Calculated properties

According to rev-vdW-DF2, MoOCl3 on Mo(110) with 14.3 preadsorbed Al atoms per nm² (cell cross-section 1.12 nm^2) (remark: it may split as it lands) has a d(Mo_ads–Al_surf), shortest of 2.57 Å, a d(Cl_ads–Al_surf), shortest of 2.29 Å, a d(O_ads–Al_surf), shortest of 1.80 Å, a d_max(Mo-Cl) within the adsorbate of 2.51 Å and a r(Mo–O) within the adsorbate of 1.85 Å.